[r2SCAN+rVV10] wurtzite AlN with Mg on 25% of the cation sites and W on 8.33% of the cation sites, stress-free, one quasi-random Al32Mg12W4N48 cell (remark: this method missed its lab check): squared thickness-mode coupling factor k_t² = 11.9 %
[DFT (LDA)] wurtzite ZnO with 8.33% Na and 8.33% In on the cation sublattice, zero pressure, one Zn40Na4In4O48 SQS (remark: not checked against measurements; the gap is narrow, which makes responses unsure): squared thickness-mode coupling factor k_t² = 9.6 %
[r2SCAN+rVV10] lanthanum-doped wurtzite GaN (33.3% of cation sites), (0001) film, εxx = εyy = +1%, single SQS cell (Ga32La16N48) (remark: not checked against measurements): squared thickness-mode coupling factor k_t² = 4.1 %
[DFT-PBEsol] wurtzite AlN with 16.7% Zn and 16.7% Ti on the cation sublattice, (0001) film, εxx = εyy = 0%, single SQS cell (Al32Zn8Ti8N48) (remark: the same calculation in r2SCAN+rVV10 missed its lab check): squared thickness-mode coupling factor k_t² = 8.3 %